DFT results

crystal & case & theory & remark & energy of co-adsorption of both molecules prior to reaction (exothermic negative) [eV] \\
\hline
α-cristobalite SiO2 cut along the (101) plane and hydroxylated to 4.9 Q³ Si–OH groups per nm² & etch step (*NH)SiF(CH3)2 + HF(g) + NH3(g) → *NH2 + NH3(g) + SiF2(CH3)2(g) (HF breaking the last Si-N back bond, with NH3 as the proton's relay), cell area 1.63 nm² & HSE06-D3(BJ)//r²SCAN+rVV10 with a ωB97M-V cluster correction & not checked against measurements; a proton is already shared or passed in the adsorbed state & -1.48 \\